Calculations on Ag3Au3O4 (R-3m) with HSE yield a B0 of 43 GPa.

Calculations on InAl5P6 (R3) with GFN1-xTB (tight binding) yield a B0 of 69 GPa.

With GGA-PBEsol, we obtain for Sr2AlAsO6 (Fm-3m) a B0 of 179 GPa.

Calculations on magnesium tin nitride (R3m) with GGA-PBEsol yield a B0 of 122 GPa.

Calculations on Mg4AuTl (I422) with PET-OMat-S (machine-learned potential) yield a B0 of 45 GPa.

Calculations on Zr5Zn (P4/mmm) with PET-MAD-S 1.6 (machine-learned potential) yield a B0 of 80 GPa.

Calculations on Mo2Ag2Cu (I4mm) with GGA-PBEsol yield a B0 of 191 GPa.

Calculations on Rh2CuGe (P4/mmm) with PET-OMat-S (machine-learned potential) yield a B0 of 187 GPa.

With GGA-PBEsol, we obtain for Cu2SnSb (R3m) a B0 of 83 GPa.

Calculations on Zr2AgCu (P4mm) with EAM (force field) yield a B0 of 103 GPa.

With GGA-PBEsol, we obtain for Zn3GaAlO6 (R3m) a B0 of 173 GPa.

Calculations on ZrRuIrAl (F-43m) with PET-OMat-S (machine-learned potential) yield a B0 of 202 GPa.

Calculations on Ti2ZrC (P6_3/mmc) with PET-OMAD-S (machine-learned potential) yield a B0 of 115 GPa.

With GGA-PBEsol, we obtain for Ag2AlGaO4 (P-3m1) (1:1 superlattice) a B0 of 163 GPa.

With optB88-vdW, we obtain for Os3As2 (P-3m1) a B0 of 211 GPa.

With MACE-MPA-0 (machine-learned potential), we obtain for Al2PSbO8 (Cmmm) a B0 of 213 GPa.

With PET-OMAD-S (machine-learned potential), we obtain for Al4P2AsSb (I-42m) a B0 of 69 GPa.

With GGA-PBEsol, we obtain for NiIn4 (Pm-3m) a B0 of 60 GPa.

With SevenNet-l3i5 (machine-learned potential), we obtain for FePt2Sb (I4/mmm) a B0 of 167 GPa.

With GGA-PBEsol, we obtain for Ag2HgSiTe4 (I-42m) a B0 of 48 GPa.

With PET-OMAD-S (machine-learned potential), we obtain for Cs2HgGeSe4 (I-4) a B0 of 21 GPa.

With PBEsol+D3(BJ), we obtain for MgZn3Se4 (Pm) a B0 of 65 GPa.

Calculations on Cs2SrCaH6 (Fm-3m) with PET-MAD-S 1.6 (machine-learned potential) yield a B0 of 21 GPa.

Calculations on In3Ga3Sb2As4 (Cm) with PET-MAD-S 1.6 (machine-learned potential) yield a B0 of 53 GPa.

With GGA-PBEsol, we obtain for MoNb2N3 (Cm) a B0 of 352 GPa.

Calculations on Al2Ga3N3O3 (Pmm2) with MACE-MPA-0 (machine-learned potential) yield a B0 of 106 GPa.

Calculations on Mg6NiPtPd4 (I4/mmm) with BEEF-vdW yield a B0 of 91 GPa.

With GGA-PBEsol, we obtain for CaSc2SnO6 (R3) a B0 of 158 GPa.

Calculations on CdZn3TeSSe2 (Amm2) with MACE-MPA-0 (machine-learned potential) yield a B0 of 45 GPa.

Calculations on ordered In0.2Ga0.8N (R3m) with PET-MAD-S 1.6+D3(BJ) (machine-learned potential) yield a B0 of 179 GPa.

Calculations on ordered In0.8Al0.2P (I-4) with PET-OMat-S (machine-learned potential) yield a B0 of 63 GPa.

Calculations on Y2SbSe (R-3m) with r²SCAN yield a B0 of 71 GPa.